With r2SCAN, we obtain for Ta3SiC4 (P-43m) (+1% uniaxial strain along [001]) a near-Fermi-level density of states (DOS, window half-width ≈ 0.2 eV) of 0.496 states/eV per atom, an E_strain of 0.717 meV per atom and an applied uniaxial stress (σ > 0 for tension) of 1.792 GPa.

With PBE, we obtain for HfZr3O8 (P-4m2) (-3% biaxial strain in the (001) plane) an average volume per atom of 11.0 Å3/atom.

With r2SCAN, we obtain for tetragonal AgIn2LiSe4 (#82) (remark: doubtful: it includes the strain energy of another functional's geometry) an enthalpy of formation of -0.79 eV atom⁻¹.

Calculations on trigonal Se6VZr2 (#164) with PBEsol yield a near-Fermi-level density of states (DOS, window half-width ≈ 0.2 eV) of 0.356 states/eV per atom, a near-EF spin polarization of 57.22 % and a maximum site-projected spin moment of 1.251 μ_B.

With Stillinger-Weber (force field), we obtain for rhombohedral CdSeTeZn (#160) ((0001)-plane biaxial strain: -0.8%) an average volume per atom of 27.8 Å3/atom.

Calculations on tetragonal BiFeO3 (#99) ((001)-plane biaxial strain: -0.8%) with mBJ yield an electron effective mass m* of 2.29 m_0.

With PBE, we obtain for hexagonal CdS (#186) (at the lattice parameters of CdSe) a wavenumber of the lowest-lying optical phonon at the Brillouin zone centre (negative if imaginary) of 49.53 cm⁻¹.

With AM05, we obtain for KSrNbTaO6 (F-43m) a near-Fermi-level density of states (DOS, window half-width ≈ 0.2 eV) of 0.170 states/eV per atom.